Simulation summary

compound	space group	case	functional	remark	result
BrISn	Pnma	with the lattice vectors of SnClI	r2SCAN+rVV10	-	hole mass (harmonic mean over directions) 0.472 m_e; shear modulus (Hill average) 13.89 GPa; Young's modulus (Hill average) 35.22 GPa; Poisson's ratio (Hill average) 0.268
BeCN₂	I4̄2d	+1.5% biaxial strain in (001), no Poisson relaxation	GLLB-SC	doubtful: the differences between the cells may be largely numerical noise or rounding	hole mass (harmonic mean over directions) 2.030 m_e
P₅SbSr₆	P31m	with the lattice vectors of Ca₆SbP₅	DFT-PBEsol	doubtful: the gap is so narrow that the bands may be inverted	hole mass (harmonic mean over directions) 0.475 m_e
Br₄C₄S₃	P1̄	(010) in-plane biaxial strain of -1.5%	DFT (LDA)	doubtful	hole mass (harmonic mean over directions) 3.447 m_e
ZrTiPd2Si2	R3m	-	DFT (LDA)	-	hole mass (harmonic mean over directions) 0.785 m_e
Ne	Fm-3m	-	DFT (LDA)	doubtful	hole mass (harmonic mean over directions) 5.308 m_e
ordered Zn₀.₅Cd₀.₅Se₂	P2₁/c	-	SCAN+rVV10	-	hole mass (harmonic mean over directions) 0.393 m_e
Mg₅SSeTe₃	R3m	ε_[11̄00] = +1.2%, uniaxial	DFT-r2SCAN	-	hole mass (harmonic mean over directions) 0.564 m_e; energy relative to the unstrained cell 0.577 meV/atom; uniaxial stress, positive in tension 0.533 GPa
C₂₈H₂₄N₂O₄S₄	P1̄	external pressure of 2 GPa	r2SCAN+D3(BJ)	doubtful	hole mass (harmonic mean over directions) 8.057 m_e
Sr4CaSnS6	C2/m	-	GLLB-SC	doubtful	hole mass (harmonic mean over directions) 2.732 m_e
C2N2O3	Pnma	-	MS-PBEl	doubtful	hole mass (harmonic mean over directions) 3.767 m_e
Mn₂Se₄Si	I4̄2m	-	DFT-r2SCAN	doubtful: it relaxed to a cell whose proportions differ from the given one's by over 8%	hole mass (harmonic mean over directions) 1.519 m_e; shear modulus (Hill average) 13.72 GPa; Young's modulus (Hill average) 36.23 GPa; largest spin moment on one atom 4.377 μB; Poisson's ratio (Hill average) 0.321
Cl₄Li₂Mn	I4̄2m	-	DFT-PBEsol	doubtful	hole mass (harmonic mean over directions) 2.602 m_e
C₇H₅ClO₂	P2₁	-	r2SCAN+rVV10	doubtful	hole mass (harmonic mean over directions) 2.557 m_e
BaSe₂Te	P4̄2₁m	-	r2SCAN+D4	-	hole mass (harmonic mean over directions) 1.129 m_e
BiLiO₆Sc₂	R3	-	DFT-r2SCAN	doubtful	hole mass (harmonic mean over directions) 1.988 m_e
C₁₈H₁₆Cl₂N₄Pd	P1̄	-	DFT (LDA)	doubtful	hole mass (harmonic mean over directions) 7.369 m_e
C₂H₂N₂O	Pnma	-	r2SCAN+D3(BJ)	-	hole mass (harmonic mean over directions) 3.821 m_e
Bi₃S₃Sb	P2₁/m	-	DFT-r2SCAN	-	hole mass (harmonic mean over directions) 0.354 m_e
ZnSnN2	Pna21	on the lattice of ZnGeN2	DFT-PBEsol	-	hole mass (harmonic mean over directions) 0.251 m_e
Cl₆Cs₂InLi	Fm3̄m	with the lattice vectors of Cs₂LiFeCl₆	TPSS	doubtful	hole mass (harmonic mean over directions) 1.375 m_e
AgRbK2Cl4	P2/m	-	DFT-r2SCAN	doubtful	hole mass (harmonic mean over directions) 5.118 m_e
Cl₃CsNa₂	P3̄m1	-	DFT-r2SCAN	-	hole mass (harmonic mean over directions) 1.413 m_e; shear modulus (Hill average) 11.90 GPa; Young's modulus (Hill average) 30.20 GPa; elastic constant C11 32.86 GPa; elastic constant C12 12.83 GPa
BiPSe₃	P2₁/m	with the lattice vectors of BiAsSe₃	DFT-PBEsol	doubtful: the gap is so narrow that the bands may be inverted	hole mass (harmonic mean over directions) 0.677 m_e